Simulation summary

## (001)-oriented cadmium monoxide surface [Fm-3m, cubic], 14.1 Å thick film
GGA-PBE results
N(E) within ~0.2 eV of E$_F$: 0.048 states/eV per atom

## bcc elemental iron
r²SCAN results
N(E) within ~0.2 eV of E$_F$: 0.705 states/eV per atom
average v$_F$: 4.431 10⁵ m/s
spin polarization around the Fermi energy: -48.58 %
largest local spin magnetic moment μ$_{spin}$: 2.672 Bohr magnetons
lab value: ordered moment = 2.2 μB (bcc, for Fe, 0 K, neutron diffraction)

## (001)-oriented molybdenum digermanide surface [Pnma, orthorhombic], 8.5 Å thick film
GGA-PBE results
N(E) within ~0.2 eV of E$_F$: 0.484 states/eV per atom

## (001)-oriented titanium(II) selenide surface [Pnma, orthorhombic], 9.4 Å thick film
r²SCAN results
N(E) within ~0.2 eV of E$_F$: 0.758 states/eV per atom

## (001)-oriented orthorhombic platinum monosilicide surface, 9.0 Å thick film
LDA results
N(E) within ~0.2 eV of E$_F$: 0.412 states/eV per atom

## (001)-oriented elemental ruthenium surface [Fm-3m, cubic], 3.8 Å thick film
GGA-PBEsol results
N(E) within ~0.2 eV of E$_F$: 1.894 states/eV per atom

## (100)-oriented TaMnGe$_4$ surface [C2/m, monoclinic], 4.1 Å thick film
LDA results
N(E) within ~0.2 eV of E$_F$: 0.903 states/eV per atom
spin polarization around the Fermi energy: 0.24 %
largest local spin magnetic moment μ$_{spin}$: 1.917 Bohr magnetons

## (100)-oriented SrCu$_2$Sb$_2$ surface [P4/nmm, tetragonal], 9.2 Å thick film
GGA-PBE results
N(E) within ~0.2 eV of E$_F$: 0.407 states/eV per atom